DFT results

With r2SCAN+U, we obtain for orthorhombic Ag3Ni2F7 [Imm2, orthorhombic] an atomic volume of 13 Å³ per atom.